First-principles data

- monoclinic SnSe15O32 [Cm, #8]: DD-r2SCANH with spin-orbit coupling calculated energy band gap 5.4 eV
- monoclinic cadmium zinc selenide (CdZn2Se3) [Cc, #9]: r2SCAN+rVV10 shear modulus 23 GPa, Young's modulus 62 GPa
- monoclinic Ag8Cd4FeSn3Se12S4 [Cm, #8]: r2SCAN+rVV10 shear modulus 11 GPa, Young's modulus 31 GPa
- rhombohedral scandium sulfide (Sc4S) [R-3m, #166], (01-18) face: r2SCAN+rVV10 WF 3.4 eV
- monoclinic yttrium indium nitride (YIn3N4) [Cm, #8]: r²SCAN shear modulus 45 GPa, Young's modulus 121 GPa
- monoclinic FeAsTe [P2_1/c, #14]: HSE06 calculated lowest direct bandgap 1.62 eV
- (201)-oriented orthorhombic intermetallic Mg3Pd3Au2 surface [Pbam, #55]: r²SCAN E_surf 1.2 J m⁻²
- monoclinic Mg2Cd2TeSe3 [C2, #5], P replacing Se: the study of a defect (r2SCAN+rVV10, against HSE06's band edges, with one trapped carrier's self-interaction removed) defect formation energy E_f (EF at midgap, most favorable chemical potentials) 1.13 eV, defect formation energy at mid-gap on the lowest-energy site under the most favorable growth conditions 1.13 eV